At the mBEEF level, a neutral indium monovacancy (V_In) (site 1 of 2) in monoclinic AlIn₂ScN₄ (P2/m) (32-atom cell, from the pure elements) (remark: doubtful: it includes the strain energy of another functional's geometry) shows a defect formation enthalpy ΔHf of 3.06 eV.